Computed values

crystal & symmetry & theory & formation energy [eV/atom] \\
\hline
Cu4CdHgI8 & Amm2 & r2SCAN & -0.49 \\